Within MACE-MPA-0 (machine-learned potential), TiRhCoAl (P4mm) is found to have an incompressibility of 190 GPa.